Calculations on Lu2Ni2Al (Immm) with DFT (PBEsol) (remark: not checked against measurements) yield a G/A (ballistic) across (001) of 0.530 ×10¹⁵ S/m², a G/A (ballistic) across (100) of 0.687 ×10¹⁵ S/m², a G/A (ballistic) across (010) of 0.386 ×10¹⁵ S/m², a G/A (ballistic) across (110) of 0.612 ×10¹⁵ S/m², a G/A (ballistic) across (101) of 0.696 ×10¹⁵ S/m² and a G/A (ballistic) across (011) of 0.439 ×10¹⁵ S/m².